Compound, Symmetry, System, Theory, Result, measured
ordered InAl0.5Ga0.5Se3, P1, -, r2SCAN meta-GGA, εs 10.2, -
ordered ZrS0.5SeTe0.5, Pm, +2.4% uniaxial strain along [001], DFT-LDA, calculated band gap Eg 0.00 eV, -
rock-salt TiN, -, +0.5% biaxial strain in the (001) plane, DFT (PBEsol), phonon resistivity ρph perpendicular to c at T = 300 K 15.21 μΩ-cm; phonon-limited resistivity along the c axis at 300 K 13.97 μΩ-cm; electron-phonon coupling strength λ 0.689; mean free path of electrons at 300 K 4.182 nm, "unstrained TiN (Fm-3m): resistivity = 21.7 μΩ cm (bulk); unstrained TiN (face-centred cubic, Fm-3m): resistivity = 21.7 μΩ cm"
HfZrSe3Te, P3m1, -1.5% uniaxial strain along [1-100], r2SCAN+D3(BJ), volume 26.5 Å³ per atom, -
RbNaZnO2, C2/m, -, DFT (PBEsol), compression modulus 45 GPa, -
TiTa3Nb2C3, P3m1, -, OFR2, density of states N(E) averaged over approximately EF ± 0.2 eV 0.481 states/eV per atom, -
Pd2AuAl3, P4/mmm, -, SOGGA, density of states N(E) averaged over approximately EF ± 0.2 eV 0.258 states/eV per atom, -
B3AlAsSb3, P3m1, -, r2SCAN+SOC, volume 19.4 Å³ per atom, -